DFT results

(0001) surface of β-Si3N4 with NH2 and NH coverages of 6.0 and 6.0 nm⁻², N atom (in CH5InN; bonded to 2 H and In; accepting 2 H bonds from N) of the adsorbed product of the step N-InMe2* + NH3 → N-InMe(NH2)* + CH4 (earlier: InMe3 binds at N-H and loses Me as CH4), adsorbate coverage of 0.67 per nm² by r²SCAN+rVV10 (remark: the product may have lower forms) -> internuclear distance of the nitrogen-hydrogen bond 1.02 Å, internuclear distance of the nitrogen-indium bond 2.12 Å, shortest HB length rHB (H to acceptor, accepted from N–H) 1.84 Å, height along the surface normal, measured from the adsorbate-free slab's topmost heavy atom 1.1 Å